{"formula": "a-Al-Hf-Mg-Si-O-N (cation ratio Al:Hf:Mg:Si = 48:26:21:5, N/(N+O) = 0.43)", "xc": "r2SCAN+rVV10", "remark": "a learned potential made the glass", "mass density [g cm⁻³]": 5.154, "E [GPa]": 159.115, "average cation CN": 4.641, "average bond length [Å]": 1.970, "formation energy per atom [eV/atom]": -2.420}
{"formula": "Co–P amorphous alloy (81 at.% Co and 19 at.% P)", "xc": "r2SCAN", "remark": "a learned potential made the glass; some cells are partly ordered", "mass density [g cm⁻³]": 8.16}
{"formula": "a-Ge–Si–Sb–Te (8 at.% Ge, 11 at.% Si, 25 at.% Sb and 56 at.% Te)", "xc": "a learned potential", "mass density [g cm⁻³]": 5.316, "atom density [atoms/nm³]": 28.892, "MCN": 2.902}
{"formula": "amorphous Cu64La23Ti13", "xc": "r2SCAN", "remark": "a learned potential made the glass", "mass density [g cm⁻³]": 7.17}
{"formula": "amorphous Si66La34 oxynitride with 6% N", "xc": "a learned potential", "mass density [g cm⁻³]": 3.830, "atom density [atoms/nm³]": 68.155, "average cation coordination": 5.038}
{"formula": "a-SnGaZnOx (Sn:Ga:Zn = 74:18:8)", "xc": "r2SCAN+rVV10", "remark": "a learned potential made the glass", "mass density [g cm⁻³]": 6.428, "E [GPa]": 133.559, "average cation CN": 5.611, "average bond length [Å]": 2.041, "formation energy per atom [eV/atom]": -1.775}
{"formula": "W–B amorphous alloy (76 at.% W and 24 at.% B)", "xc": "r2SCAN", "remark": "a learned potential made the glass", "mass density [g cm⁻³]": 17.0}
{"formula": "a-SiSe (atomic ratio Si:Se = 50:50)", "xc": "r2SCAN+rVV10", "remark": "a learned potential made the glass", "mass density [g cm⁻³]": 3.229, "E [GPa]": 32.461, "average coordination number Z": 3.007, "average bond length [Å]": 2.321, "formation energy per atom [eV/atom]": -0.230}
{"formula": "W–Zr–Al–Cu amorphous alloy (53 at.% W, 28 at.% Zr, 14 at.% Al and 5 at.% Cu)", "xc": "r2SCAN", "remark": "a learned potential made the glass", "mass density [g cm⁻³]": 12.0}
{"formula": "amorphous silicon titanium oxide (Si0.77Ti0.23O2)", "xc": "r2SCAN+rVV10", "remark": "a learned potential made the glass", "mass density [g cm⁻³]": 2.45}
{"formula": "amorphous Si44Ge22S34", "xc": "r2SCAN+rVV10", "remark": "a learned potential made the glass", "mass density [g cm⁻³]": 2.90}
{"formula": "a-Sr-Si-Ta-O-N (cation ratio Sr:Si:Ta = 58:37:5, N/(N+O) = 0.34)", "xc": "a learned potential", "mass density [g cm⁻³]": 4.169, "atom density [atoms/nm³]": 62.875, "average cation coordination": 5.529}